Simulation summary

Formula	Space group	System	Functional	Root-mean-square displacement of P along one axis at 298 K by r2SCAN [Å]
Mo$_{24}$Si$_{7}$P	Im-3, No. 204	element: P	r2SCAN, harmonic	0.07